Computed values

[HSE06 + SOC] orthorhombic YMgInS4 (Imma), p-type transport: thermoelectric power at 900 K and a carrier density of 1e+18 cm⁻³ = 745 μV/K, thermoelectric power at 900 K and a carrier density of 1e+19 cm⁻³ = 546 μV/K, thermoelectric power at 900 K and a carrier density of 1e+20 cm⁻³ = 350 μV/K, thermoelectric power at 900 K and a carrier density of 1e+21 cm⁻³ = 165 μV/K
[HSE06 + SOC] trigonal HgAs2O6 (P-31m), negative charge carriers (e⁻): thermoelectric power at 900 K and a carrier density of 1e+18 cm⁻³ = -456 μV/K, thermoelectric power at 900 K and a carrier density of 1e+19 cm⁻³ = -262 μV/K, thermoelectric power at 900 K and a carrier density of 1e+20 cm⁻³ = -99 μV/K
[r2SCAN + SOC] rhombohedral HgCd4S5 (R3m), p-type transport (remark: The undoped crystal's own electrons and holes change the coefficient by 10 μV/K or more up to 10¹⁸ per cm³ at 900 K, and the second set's often at heavier doping and lower temperature too. Those values hang on the gap, and on giving electrons and holes the same relaxation time. r2SCAN usually makes a gap too narrow. HSE06 gives these bands a gap of 1.54 eV): thermoelectric power at 900 K and a carrier density of 1e+18 cm⁻³ = 568 μV/K, thermoelectric power at 900 K and a carrier density of 1e+19 cm⁻³ = 474 μV/K, thermoelectric power at 900 K and a carrier density of 1e+20 cm⁻³ = 279 μV/K, thermoelectric power at 900 K and a carrier density of 1e+21 cm⁻³ = 113 μV/K
[r2SCAN + SOC] In2Si2O7 (Fd-3m), holes: thermoelectric power at 900 K and a carrier density of 1e+18 cm⁻³ = 851 μV/K, thermoelectric power at 900 K and a carrier density of 1e+19 cm⁻³ = 653 μV/K, thermoelectric power at 900 K and a carrier density of 1e+20 cm⁻³ = 454 μV/K, thermoelectric power at 900 K and a carrier density of 1e+21 cm⁻³ = 254 μV/K
[HSE06 + SOC] trigonal TiMo2Se4S2 (P3m1), p-type transport: thermoelectric power at 900 K and a carrier density of 1e+18 cm⁻³ = 31 μV/K, thermoelectric power at 900 K and a carrier density of 1e+19 cm⁻³ = 34 μV/K, thermoelectric power at 900 K and a carrier density of 1e+20 cm⁻³ = 66 μV/K, thermoelectric power at 900 K and a carrier density of 1e+21 cm⁻³ = 104 μV/K
[HSE06 + SOC] orthorhombic Zn(NH3)CO3 (Pna21), p-type transport: thermoelectric power at 900 K and a carrier density of 1e+18 cm⁻³ = 821 μV/K, thermoelectric power at 900 K and a carrier density of 1e+19 cm⁻³ = 623 μV/K, thermoelectric power at 900 K and a carrier density of 1e+20 cm⁻³ = 424 μV/K, thermoelectric power at 900 K and a carrier density of 1e+21 cm⁻³ = 226 μV/K
[r2SCAN + SOC] monoclinic YAgSeS (P21), p-type transport: thermoelectric power at 900 K and a carrier density of 1e+18 cm⁻³ = 588 μV/K, thermoelectric power at 900 K and a carrier density of 1e+19 cm⁻³ = 392 μV/K, thermoelectric power at 900 K and a carrier density of 1e+20 cm⁻³ = 210 μV/K, thermoelectric power at 900 K and a carrier density of 1e+21 cm⁻³ = 116 μV/K
[HSE06 + SOC] tetragonal Pt5GaP (P4/mmm), p-type transport: thermoelectric power at 900 K and a carrier density of 1e+18 cm⁻³ = 2 μV/K, thermoelectric power at 900 K and a carrier density of 1e+19 cm⁻³ = 2 μV/K, thermoelectric power at 900 K and a carrier density of 1e+20 cm⁻³ = 3 μV/K, thermoelectric power at 900 K and a carrier density of 1e+21 cm⁻³ = 11 μV/K
[r2SCAN + SOC] monoclinic Ba2Nb6O15(TeO3)2 (C2/m), p-type transport: thermoelectric power at 900 K and a carrier density of 1e+18 cm⁻³ = 807 μV/K, thermoelectric power at 900 K and a carrier density of 1e+19 cm⁻³ = 609 μV/K, thermoelectric power at 900 K and a carrier density of 1e+20 cm⁻³ = 410 μV/K, thermoelectric power at 900 K and a carrier density of 1e+21 cm⁻³ = 211 μV/K
[HSE06 + SOC] CaCl2·6H2O (P321), electrons: thermoelectric power at 900 K and a carrier density of 1e+18 cm⁻³ = -537 μV/K, thermoelectric power at 900 K and a carrier density of 1e+19 cm⁻³ = -340 μV/K, thermoelectric power at 900 K and a carrier density of 1e+20 cm⁻³ = -158 μV/K
[HSE06 + SOC] CsCl-type RhGa, negative charge carriers (e⁻): thermoelectric power at 900 K and a carrier density of 1e+18 cm⁻³ = -9 μV/K, thermoelectric power at 900 K and a carrier density of 1e+19 cm⁻³ = -9 μV/K, thermoelectric power at 900 K and a carrier density of 1e+20 cm⁻³ = -9 μV/K, thermoelectric power at 900 K and a carrier density of 1e+21 cm⁻³ = -10 μV/K
[HSE06 + SOC] ScNbS4 (C2/m), holes: thermoelectric power at 900 K and a carrier density of 1e+18 cm⁻³ = -28 μV/K, thermoelectric power at 900 K and a carrier density of 1e+19 cm⁻³ = 53 μV/K, thermoelectric power at 900 K and a carrier density of 1e+20 cm⁻³ = 257 μV/K, thermoelectric power at 900 K and a carrier density of 1e+21 cm⁻³ = 122 μV/K
[r2SCAN + SOC] orthorhombic HfGeTe4 (Cmc21), p-type transport (remark: The undoped crystal's own electrons and holes change the coefficient by 10 μV/K or more up to 10¹⁸ per cm³ at 600 K and up to 10¹⁹ at 900 K, and the second set's often at heavier doping and lower temperature too. Those values hang on the gap, and on giving electrons and holes the same relaxation time. r2SCAN usually makes a gap too narrow. HSE06 gives these bands a gap of 0.64 eV): thermoelectric power at 900 K and a carrier density of 1e+18 cm⁻³ = 20 μV/K, thermoelectric power at 900 K and a carrier density of 1e+19 cm⁻³ = 182 μV/K, thermoelectric power at 900 K and a carrier density of 1e+20 cm⁻³ = 203 μV/K, thermoelectric power at 900 K and a carrier density of 1e+21 cm⁻³ = 86 μV/K
[r2SCAN + SOC] WO3 (Pm-3m), holes (remark: The undoped crystal's own electrons and holes change the coefficient by 10 μV/K or more up to 10¹⁸ per cm³ at 600 K and up to 10²⁰ at 900 K, and the second set's often at heavier doping and lower temperature too. Those values, of which some even have their sign reversed, hang on the gap, and on giving electrons and holes the same relaxation time. r2SCAN usually makes a gap too narrow. HSE06 gives these bands a gap of 1.51 eV): thermoelectric power at 900 K and a carrier density of 1e+18 cm⁻³ = -320 μV/K, thermoelectric power at 900 K and a carrier density of 1e+19 cm⁻³ = 132 μV/K, thermoelectric power at 900 K and a carrier density of 1e+20 cm⁻³ = 453 μV/K, thermoelectric power at 900 K and a carrier density of 1e+21 cm⁻³ = 266 μV/K
[r2SCAN + SOC] K2NiF4-type Sr2HfO4, p-type transport: thermoelectric power at 900 K and a carrier density of 1e+18 cm⁻³ = 838 μV/K, thermoelectric power at 900 K and a carrier density of 1e+19 cm⁻³ = 640 μV/K, thermoelectric power at 900 K and a carrier density of 1e+20 cm⁻³ = 442 μV/K, thermoelectric power at 900 K and a carrier density of 1e+21 cm⁻³ = 248 μV/K
[HSE06 + SOC] AsS2 (P21), electrons: thermoelectric power at 900 K and a carrier density of 1e+18 cm⁻³ = -658 μV/K, thermoelectric power at 900 K and a carrier density of 1e+19 cm⁻³ = -460 μV/K, thermoelectric power at 900 K and a carrier density of 1e+20 cm⁻³ = -268 μV/K, thermoelectric power at 900 K and a carrier density of 1e+21 cm⁻³ = -100 μV/K
[HSE06 + SOC] Ag3TaTe4 (P-43m), electrons: thermoelectric power at 900 K and a carrier density of 1e+18 cm⁻³ = -737 μV/K, thermoelectric power at 900 K and a carrier density of 1e+19 cm⁻³ = -539 μV/K, thermoelectric power at 900 K and a carrier density of 1e+20 cm⁻³ = -341 μV/K, thermoelectric power at 900 K and a carrier density of 1e+21 cm⁻³ = -148 μV/K
[r2SCAN + SOC] orthorhombic ScNbCo2Bi2 (Pmn21), p-type transport (remark: The undoped crystal's own electrons and holes change the coefficient by 10 μV/K or more up to 10¹⁹ per cm³ at 900 K, and the second set's often at heavier doping and lower temperature too. Those values hang on the gap, and on giving electrons and holes the same relaxation time. HSE06 gives these bands a gap of 1.01 eV): thermoelectric power at 900 K and a carrier density of 1e+18 cm⁻³ = 49 μV/K, thermoelectric power at 900 K and a carrier density of 1e+19 cm⁻³ = 444 μV/K, thermoelectric power at 900 K and a carrier density of 1e+20 cm⁻³ = 347 μV/K, thermoelectric power at 900 K and a carrier density of 1e+21 cm⁻³ = 185 μV/K
[HSE06 + SOC] LiAsSe2 (Cc), electrons: thermoelectric power at 900 K and a carrier density of 1e+18 cm⁻³ = -624 μV/K, thermoelectric power at 900 K and a carrier density of 1e+19 cm⁻³ = -432 μV/K, thermoelectric power at 900 K and a carrier density of 1e+20 cm⁻³ = -237 μV/K, thermoelectric power at 900 K and a carrier density of 1e+21 cm⁻³ = -86 μV/K
[r2SCAN + SOC] low-pressure magnesium boron nitride, negative charge carriers (e⁻): thermoelectric power at 900 K and a carrier density of 1e+18 cm⁻³ = -506 μV/K, thermoelectric power at 900 K and a carrier density of 1e+19 cm⁻³ = -310 μV/K, thermoelectric power at 900 K and a carrier density of 1e+20 cm⁻³ = -130 μV/K
[HSE06 + SOC] wurtzite magnesium selenide, p-type transport: thermoelectric power at 900 K and a carrier density of 1e+18 cm⁻³ = 735 μV/K, thermoelectric power at 900 K and a carrier density of 1e+19 cm⁻³ = 537 μV/K, thermoelectric power at 900 K and a carrier density of 1e+20 cm⁻³ = 342 μV/K, thermoelectric power at 900 K and a carrier density of 1e+21 cm⁻³ = 169 μV/K
[HSE06 + SOC] monoclinic metaboric acid (P21/c), negative charge carriers (e⁻): thermoelectric power at 900 K and a carrier density of 1e+18 cm⁻³ = -593 μV/K, thermoelectric power at 900 K and a carrier density of 1e+19 cm⁻³ = -396 μV/K, thermoelectric power at 900 K and a carrier density of 1e+20 cm⁻³ = -216 μV/K, thermoelectric power at 900 K and a carrier density of 1e+21 cm⁻³ = -100 μV/K
[r2SCAN + SOC] BaAgAlF6 (P312), electrons: thermoelectric power at 900 K and a carrier density of 1e+18 cm⁻³ = -576 μV/K, thermoelectric power at 900 K and a carrier density of 1e+19 cm⁻³ = -379 μV/K, thermoelectric power at 900 K and a carrier density of 1e+20 cm⁻³ = -191 μV/K
[r2SCAN + SOC] rhombohedral Sr6YGa(BO3)6 (R-3), p-type transport (remark: The holes are so heavy that they may hop rather than move in bands, which the calculation assumes): thermoelectric power at 900 K and a carrier density of 1e+18 cm⁻³ = 875 μV/K, thermoelectric power at 900 K and a carrier density of 1e+19 cm⁻³ = 676 μV/K, thermoelectric power at 900 K and a carrier density of 1e+20 cm⁻³ = 478 μV/K, thermoelectric power at 900 K and a carrier density of 1e+21 cm⁻³ = 278 μV/K